[r2SCAN+rVV10] lone Cs atom on a substrate-free h-BN monolayer having a single vacancy at an B site (remark: not checked against measurements): activation energy for penetration of the sheet from the site where it lands = 8.10 eV
[HSE06+rVV10 on r2SCAN+rVV10 geometries] one Cr atom on a free-standing trigonal-prismatic (1H) MoS2 monolayer missing two adjacent S atoms from its upper face (remark: not checked against measurements; assumes that the spin changes freely): out-of-plane diffusion barrier across the sheet from the top side, from the landing site = 3.69 eV, penetration barrier from below, relative to the landing site = 2.81 eV
[RPBE on r2SCAN+rVV10 geometries] one Ga atom on substrate-free graphene with a hexagonal six-atom vacancy whose 6 undercoordinated edge atoms are exchanged for N (remark: not checked against measurements; leaving the opening costs more): activation energy for penetration of the sheet from the site where it lands = 0.09 eV
[HSE06+rVV10 on r2SCAN+rVV10 geometries] isolated W atom on suspended defect-free graphene, strained 2% biaxially in tension (remark: not checked against measurements; assumes that the spin changes freely): activation energy for penetration of the sheet from the site where it lands = 5.23 eV
[r2SCAN+rVV10] one Ta atom on free-standing pristine monolayer GaS (remark: not checked against measurements; a trap on the path costs more to leave): activation energy for penetration of the sheet from the site where it lands = 0.08 eV
[HSE06+rVV10 on r2SCAN+rVV10 geometries] single Ca atom on free-standing graphene with an N-doped divacancy (4 rim C atoms replaced by N) (remark: not checked against measurements; leaving the opening costs more): activation energy for penetration of the sheet from the site where it lands = 2.11 eV
[HSE06+rVV10 on r2SCAN+rVV10 geometries] one Mo atom on free-standing monolayer 1T-ZrS2 with one S vacancy in the upper face (remark: not checked against measurements; the top is a crossing of two electronic states; assumes that the spin changes freely): out-of-plane diffusion barrier across the sheet from the top side, from the landing site = 1.97 eV, penetration barrier from below, relative to the landing site = 2.90 eV
[HSE06+rVV10 on r2SCAN+rVV10 geometries] one Ru atom on free-standing monolayer 1H-MoS2 with a vacancy of one Mo and three of its S neighbours (cut from the upper face) (remark: not checked against measurements; assumes that the spin changes freely; leaving the opening costs more): out-of-plane diffusion barrier across the sheet from the top side, from the landing site = 0.76 eV
[rev-vdW-DF2 on r2SCAN+rVV10 geometries] free-standing defect-free H-phase MoS2 monolayer with one Na adatom, at 4% biaxial tensile strain (remark: not checked against measurements): activation energy for penetration of the sheet from the site where it lands = 5.58 eV
[r2SCAN+rVV10] one Hf atom on an ideal, vacancy-free GaS ML membrane (freestanding) (remark: not checked against measurements; a trap on the path costs more to leave; the highest hop lies on one face, not in the crossing): activation energy for penetration of the sheet from the site where it lands = 0.05 eV
[r2SCAN+rVV10] Au single atom on defective free-standing 1H-MoS2 monolayer with a seven-atom vacancy (1 Mo + its 6 S neighbours) (remark: not checked against measurements; the empty opening is metastable; the atom falls into the opening, which then holds it; leaving the opening costs more): activation energy for penetration of the sheet from the site where it lands = 0.00 eV
[rev-vdW-DF2 on r2SCAN+rVV10 geometries] one Ni atom on free-standing monolayer GaS with one S vacancy in the upper face (remark: not checked against measurements; a trap on the path costs more to leave; from below, a trap on the path costs more to leave): out-of-plane diffusion barrier across the sheet from the top side, from the landing site = 1.57 eV, penetration barrier from below, relative to the landing site = 0.43 eV
[HSE06+rVV10 on r2SCAN+rVV10 geometries] one Bi atom adsorbed on suspended graphene with an SW(55-77) defect (remark: not checked against measurements): activation energy for penetration of the sheet from the site where it lands = 8.83 eV
[rev-vdW-DF2 on r2SCAN+rVV10 geometries] one Ta atom on defect-free freestanding single-layer 1T-PtSe2 (remark: not checked against measurements): activation energy for penetration of the sheet from the site where it lands = 1.11 eV
[HSE06+rVV10 on r2SCAN+rVV10 geometries] one Pb atom on defect-free freestanding single-layer 1T-HfSe2 (remark: not checked against measurements; may not be converged; assumes that the spin changes freely): activation energy for penetration of the sheet from the site where it lands = 4.00 eV
[rev-vdW-DF2 on r2SCAN+rVV10 geometries] lone rhodium atom on a free-standing one-layer 1T-ZrS2 membrane with one missing S atom in the top face (remark: not checked against measurements): out-of-plane diffusion barrier across the sheet from the top side, from the landing site = 1.01 eV, penetration barrier from below, relative to the landing site = 1.73 eV
[r2SCAN+rVV10] lone rhodium atom on a free-standing one-layer GaS membrane with one missing S atom in the top face (remark: not checked against measurements; a trap on the path costs more to leave; from below, a trap on the path costs more to leave; leaving the opening costs more): out-of-plane diffusion barrier across the sheet from the top side, from the landing site = 2.49 eV, penetration barrier from below, relative to the landing site = 0.16 eV
[r2SCAN+rVV10] Sb adatom on free-standing monovacancy graphene (one C atom missing) (remark: not checked against measurements): activation energy for penetration of the sheet from the site where it lands = 5.75 eV
[HSE06+rVV10 on r2SCAN+rVV10 geometries] lone lithium atom on a free-standing one-layer 1T-PtS2 membrane with one missing S atom in the top face (remark: not checked against measurements): out-of-plane diffusion barrier across the sheet from the top side, from the landing site = 1.81 eV, penetration barrier from below, relative to the landing site = 1.87 eV
[rev-vdW-DF2 on r2SCAN+rVV10 geometries] one Pt atom on an ideal, vacancy-free InSe ML membrane (freestanding) (remark: not checked against measurements; a trap on the path costs more to leave): activation energy for penetration of the sheet from the site where it lands = 0.65 eV
[r2SCAN+rVV10] Ti adatom on free-standing N-doped monovacancy graphene, with the 3 atoms around the C vacancy replaced by N (remark: not checked against measurements; leaving the opening costs more): activation energy for penetration of the sheet from the site where it lands = 2.29 eV
[rev-vdW-DF2 on r2SCAN+rVV10 geometries] one Re atom on an ideal, vacancy-free InSe ML membrane (freestanding) (remark: not checked against measurements; may not be converged; a trap on the path costs more to leave): activation energy for penetration of the sheet from the site where it lands = 0.17 eV
[r2SCAN+rVV10] one Mn atom on free-standing pristine monolayer 1T-ZrS2 (remark: not checked against measurements): activation energy for penetration of the sheet from the site where it lands = 2.89 eV
[HSE06+rVV10 on r2SCAN+rVV10 geometries] isolated Ni atom on suspended defect-free graphene, strained 4% biaxially in tension (remark: not checked against measurements): activation energy for penetration of the sheet from the site where it lands = 5.00 eV
[rev-vdW-DF2 on r2SCAN+rVV10 geometries] one Cr atom on free-standing pristine monolayer 1T-HfSe2 (remark: not checked against measurements; may not be converged): activation energy for penetration of the sheet from the site where it lands = 2.35 eV
[RPBE on r2SCAN+rVV10 geometries] single Ta atom on freestanding h-BN monolayer with a 21.8° tilt grain boundary of pentagon-heptagon (5-7) pairs containing N-N bonds (remark: not checked against measurements; a trap on the path costs more to leave; from below, a trap on the path costs more to leave): out-of-plane diffusion barrier across the sheet from the top side, from the landing site = 1.02 eV, penetration barrier from below, relative to the landing site = 1.37 eV
[r2SCAN+rVV10] one Ag atom on suspended single-layer 1H-MoSe2 with one O substituting for Se on the upper side (remark: not checked against measurements): out-of-plane diffusion barrier across the sheet from the top side, from the landing site = 3.92 eV, penetration barrier from below, relative to the landing site = 3.80 eV
[r2SCAN+rVV10] lone cobalt atom on a free-standing one-layer 1H-MoTe2 membrane with one vacant Te column (two Te atoms missing) (remark: not checked against measurements; assumes that the spin changes freely; leaving the opening costs more): activation energy for penetration of the sheet from the site where it lands = 0.47 eV
[RPBE on r2SCAN+rVV10 geometries] lone gold atom on a free-standing one-layer 1H-MoSe2 membrane with a small pore of two neighbouring missing Se columns (remark: not checked against measurements): activation energy for penetration of the sheet from the site where it lands = 1.66 eV
[rev-vdW-DF2 on r2SCAN+rVV10 geometries] single Ca atom on suspended single-layer 1H-MoSe2 with one V_Se in the top face (remark: not checked against measurements; assumes that the spin changes freely): out-of-plane diffusion barrier across the sheet from the top side, from the landing site = 5.41 eV, penetration barrier from below, relative to the landing site = 3.83 eV
[HSE06+rVV10 on r2SCAN+rVV10 geometries] Ir adatom on free-standing single-layer hexagonal BN with a four-atom vacancy (one N plus its three nearest neighbours) whose 6 rim atoms are singly H-terminated (remark: not checked against measurements): activation energy for penetration of the sheet from the site where it lands = 0.96 eV
[rev-vdW-DF2 on r2SCAN+rVV10 geometries] Rh adatom on free-standing monovacancy graphene (one C atom missing) (remark: not checked against measurements; leaving the opening costs more): activation energy for penetration of the sheet from the site where it lands = 3.67 eV